Computed values

Formula, Case, Functional, Remark, Result
B-niobium(V) oxide, "substitutional Br impurity at the O site, 4e position, CN = 2 (Nb), average neighbour distance 1.93 Å", HSE06, a further charge may be stable; this method missed its lab check, most positive stable charge 7 e; lowest stable charge state 0.00 e
hydroxylated α-Al₂O₃(0001) with a bridging OH density of 15.3 nm⁻², "band of the O-H stretch of hydrogen-bonded OH bonded to two Al and Ru (one mode per cell) at the reacting site after the step Ru(chd)(CO)3 → Ru(chd)(CO)2* + CO (chd = 1,3-cyclohexadiene), in-plane cell area of 1.4 nm²", r2SCAN+rVV10, such values missed their lab check in r2SCAN+rVV10; the product may have lower forms; rough for a hydrogen-bonded group, ν_anh (Morse estimate) 3251 cm-1
O interstitial defect in the vicinity of the orthorhombic Hf₀.₅Zr₀.₅O₂(100)/a-SiO₂ interface, "0.4 Å into the orthorhombic Hf0.5Zr0.5O2 from interface 1, bonded to 1 Hf + 2 O at charge +2, bonded to 1 Hf + 1 Si + 1 Zr at charge -2", HSE06, one site in one model; the defect moves or rebonds away from this site; its depth differs with its charge; this method missed its lab check, (+1/0) charge transition level above the VBM of orthorhombic Hf₀.₅Zr₀.₅O₂ 1.40 eV; EC − ε(+1/0) for orthorhombic Hf₀.₅Zr₀.₅O₂ 4.17 eV; (+1/0) charge transition level above the a-SiO₂ VBM 1.97 eV; energy from the +1/0 transition level up to the amorphous SiO₂ CBM 5.50 eV
reaction MoH2Cp2(g) + 10 O2(g) → Mo(s) + 10 CO2(g) + 6 H2(g), -, ωB97M-V with measured sublimation enthalpies, this method missed its lab check, ΔHr at 298 K -42.78 eV